First-principles data

compound; case; theory; net spin on the atom (in its Voronoi cell) [electrons]; net s spin on the atom (in its PAW sphere) [electrons]; net p spin on the atom (in its PAW sphere) [electrons]
diamond cubic Si; nickel substitutional (Ni_Si), charge -2, spin 1, about C3v symmetry, nucleus: Si with 4 Si at 2.35 to 2.36 Å, 6.02 Å from the atom with the most spin, mean of 3 alike; DFT-HSE06; 0.007; 0.001; 0.003